Task: estimate the DFT-HSE06 result for B on C's site next to N on C's site in 3C-SiC (space group F-43m) (3C polytype, charge +1, spin 1/2, about Cs symmetry, nucleus: Si with 3 C at 1.87 to 1.90 Å and 1 B at 1.98 Å, 1.98 Å from the atom with the most spin, mean of 2 alike) (remark: the isotropic part lacks core polarization).
Answer: ²⁹Si isotropic hyperfine coupling constant -18.9 MHz and anisotropic part b of the silicon-29 hyperfine interaction (where A∥ = a + 2b) -17.5 MHz